Within PBE0-D3(BJ)//ωB97X-D3(BJ), dissociative attachment (e + SbO → Sb + O⁻, gas phase) (remark: not checked against measurements) is found to have a thermochemical reaction threshold ΔE(0 K) of 2.65 eV. the gas-phase dissociative electron attachment e⁻ + Ru(allyl)Br → RuBr⁻ + allyl was studied in CCSD(T)//ωB97X-D3(BJ) (remark: not checked against measurements), where its thermochemical reaction threshold ΔE(0 K) equals 1.68 eV. Within B2GP-PLYP-D3(BJ)//ωB97X-D3(BJ), the Br⁻ + Mo(CO)3⁺ ion-pair channel of gas-phase MoBr(CO)3 under electron impact (remark: not checked against measurements) is found to have a thermochemical reaction threshold ΔE(0 K) of 8.01 eV. the POF2⁺ + F + 2e⁻ channel in electron ionization of gaseous POF3 was studied in ωB97M-V//ωB97X-D3(BJ) (remark: not checked against measurements), where its thermochemical reaction threshold ΔE(0 K) equals 16.04 eV.